{"compound": "GaSe", "system": "two-dimensional structure", "method": "PBE+D3(BJ)", "electron affinity [eV]": 3.80}